According to DFT-r2SCAN, monoclinic Y$_{5}$Sc$_{4}$Al$_{4}$ [C2/m] (remark: metallic, and in good metals electrons carry most of the heat) has a bulk over shear modulus of 1.81, a longitudinal sound speed of 5.29 km/s, a transverse sound speed of 2.98 km/s, a mean sound speed of 3.32 km/s, a Debye temperature of 336 K and a minimum lattice thermal conductivity of 0.73 W/(m K).

At the r2SCAN+rVV10 level, triclinic C$_{14}$H$_{14}$CdCl$_{2}$N$_{2}$O$_{4}$ [P$\bar{1}$] shows a bulk over shear modulus of 2.64, a longitudinal sound speed of 3.69 km/s, a transverse sound speed of 1.85 km/s, a mean sound speed of 2.07 km/s, a Debye temperature of 284 K and a minimum lattice thermal conductivity of 0.87 W/(m K).

According to DFT-r2SCAN, monoclinic Y$_{2}$HfZrAs$_{4}$ [P2/m] (remark: metallic, and in good metals electrons carry most of the heat) has a bulk over shear modulus of 1.59, a longitudinal sound speed of 5.22 km/s, a transverse sound speed of 3.06 km/s, a mean sound speed of 3.39 km/s, a Debye temperature of 360 K and a minimum lattice thermal conductivity of 0.80 W/(m K).

At the r2SCAN+rVV10 level, rhombohedral Bi$_{6}$SnSe$_{10}$ [R$\bar{3}$m] shows a bulk over shear modulus of 1.65, a longitudinal sound speed of 2.95 km/s, a transverse sound speed of 1.71 km/s, a mean sound speed of 1.89 km/s, a Debye temperature of 184 K and a minimum lattice thermal conductivity of 0.38 W/(m K).